Calculated properties

## monoclinic ordered CaGa₁.₅Al₀.₅ (010) (Cm, no. 8), 9.0 Å film
LDA results
work function: 3.85 eV

## BaS2O (Aea2)
r2SCAN results
hole mass (harmonic mean over directions): 1.227 m_e

## cubic Cs₂BiF₆ (111) (Fm3̄m, no. 225), 5.4 Å film
HSEsol results
work function: 5.77 eV

## monoclinic Tl₂HSBr (P2₁/m, no. 11)
LDA results
theoretical smallest direct gap: 1.682 eV

## Pt3NiO8 (R-3m), sheet, 2 layers
HSE06 results
ionization potential: 8.46 eV

## MgLa2O4 (Cmce), (110) surface, 12.5 Å film
LAK results
electron affinity: 1.39 eV

## M'-LuTaO4 (P2/c)
r2SCAN results
shear modulus (Hill average): 75.91 GPa
Young's modulus (Hill average): 194.6 GPa
Poisson's ratio (Hill average): 0.282
longitudinal speed of sound in a polycrystal: 5.072 km/s
transverse speed of sound in a polycrystal: 2.795 km/s
elastic Debye temperature: 405.5 K

## monoclinic Sr₄Ca₂SSe₃Te₂ (C2/m, no. 12)
PBEsol results
formation energy: -1.91 eV/atom

## trigonal Ca₂PbBr₆ (101̄1) (P3̄1m, no. 162), 9.0 Å film
MVS results
ionization potential: 7.34 eV

## Al3BP2As2 (R3m), neutral B vacancy, 32-atom cell
HSE06 results
remark: doubtful
net spin moment of the cell: 0.251 μB
largest spin moment on one atom: 0.030 μB

## orthorhombic UMoC₂ (001) (Pnma, no. 62), 16.5 Å film
r2SCAN results
surface energy: 3.08 J/m2

## trigonal strontium nitride hydride (P3̄m1, no. 164)
HSE06 results
elastic constant C44: 11.17 GPa
Poisson's ratio (Hill average): 0.259
longitudinal speed of sound in a polycrystal: 4.203 km/s
transverse speed of sound in a polycrystal: 2.397 km/s
elastic Debye temperature: 293.6 K

## monoclinic BiIn₃Se₆ (010) (P2₁/m, no. 11), 6.2 Å film
HSE06 results
theoretical band gap: 1.29 eV

## tetragonal Au₄In₅Sn₃ (I4̄2m, no. 121), Hg_In (site 3 of 3), 20% Hg
LDA results
density of states within about 0.4 eV of the Fermi level: 0.333 states/eV per atom

## Cr2Pd5Pt (I4/mmm)
r2SCAN results
remark: not the ground state
density of states within about 0.4 eV of the Fermi level: 1.208 states/eV per atom
spin polarisation near the Fermi level: 43.55 %
shear modulus (Hill average): 64.84 GPa
Young's modulus (Hill average): 172.8 GPa
largest spin moment on one atom: 3.398 μB
orbital moment of the most magnetic element: 0.065 μB

## tetragonal CuIr₂Al₄ (P4/mmm, no. 123)
PET-OMat-S (machine-learned potential) results
shear modulus (Hill average): 62.73 GPa
Young's modulus (Hill average): 164.2 GPa
elastic constant C11: 231.8 GPa
elastic constant C12: 97.13 GPa
elastic constant C13: 122.2 GPa
elastic constant C33: 156.8 GPa

## stannite-type CZGeS, Ga_Cu, 1 in 10
GAM results
remark: doubtful: it includes the strain energy of another functional's geometry
substitution energy: 1.27 eV

## monoclinic ZrMoSe₄ (Cm, no. 8), two-dimensional (2D) nanosheet, 1 layer
r2SCAN+D3(BJ) results
cleavage energy: 0.42 J/m2

## iron diboride, (101̄0)-oriented slab, about 10 Å thick, with Ru for the outermost Fe
PBEsol results
mean distance to the nearest neighbour: 1.847 Å
height between the outermost atoms: 8.056 Å
distance from a replaced site to the nearest atom of the rest of the film: 2.085 Å

## trigonal Pb₂CdS₃ (P3̄m1, no. 164), V_Pb⁰, 24-atom cell, from the pure elements
vdW-DF-cx results
remark: doubtful: it includes the strain energy of another functional's geometry
formation energy: 2.63 eV

## tetragonal ScMnFeB₂ (I4̄m2, no. 119), Nᵢ⁰, 25-atom cell
PBEsol+DMFT results
largest lasting moment of a d shell in the paramagnet: 1.004 μB
largest instantaneous moment of a d shell: 2.148 μB

## tetragonal Li₂HgSiSe₄ (I4̄2m, no. 121)
HSE06 results
lattice constant a: 5.756 Å
lattice constant c: 11.59 Å
density: 4.832 g/cm³
mean distance to the nearest neighbour: 2.393 Å
shortest distance between two atoms: 2.280 Å

## tetragonal TaSn₂ (I4/mcm, no. 140)
optPBE-vdW results
density of states within about 0.4 eV of the Fermi level: 0.591 states/eV per atom

## tetragonal LuLF (I4₁/a, no. 88)
HSE06 results
lattice constant a: 5.138 Å
lattice constant c: 10.57 Å
density: 6.136 g/cm³
mean distance to the nearest neighbour: 1.947 Å
shortest distance between two atoms: 1.894 Å
experiment: a = 5.132, c = 10.59 Å (scheelite type), density 6.186 g/cm³ (scheelite, 300 K)

## tetragonal Rh₂WO₆ (001) (P4₂/mnm, no. 136), 18.0 Å film
r2SCAN results
electron affinity: 4.23 eV

## cupric molybdate-III, Cl_O (next to 1 Cu and 2 Mo), 12.5% Cl
HISS results
remark: not the ground state
theoretical gap between filled and empty levels: 1.594 eV
net spin moment of the cell: 1 μB
largest spin moment on one atom: 0.786 μB

## tetragonal YCo₂Ga₂ (I4/mmm, no. 139), Lu_Y, 1 in 5
PET-OMAD-S (machine-learned potential) results
substitution energy: 0.52 eV

## orthorhombic Ag₂Te₃ (Immm, no. 71)
HSE06 results
density of states within about 0.2 eV of the Fermi level: 0.206 states/eV per atom

## orthorhombic ZrSnTe₄ (Imma, no. 74)
HSEsol results
theoretical band gap: 0.00 eV

## CrIr7 (Fm-3m)
HSE06 results
density of states within about 0.4 eV of the Fermi level: 0.602 states/eV per atom
spin polarisation near the Fermi level: 15.07 %
largest spin moment on one atom: 3.053 μB

## trigonal YCu₂As₂ (112̄0) (P3̄m1, no. 164), 6.0 Å film
r2SCAN results
density of states within about 0.2 eV of the Fermi level: 0.655 states/eV per atom

## GeSiO4 (Pmmm), neutral O vacancy (next to 3 Si), 48-atom cell, from the pure elements
r2SCAN results
formation energy: 6.88 eV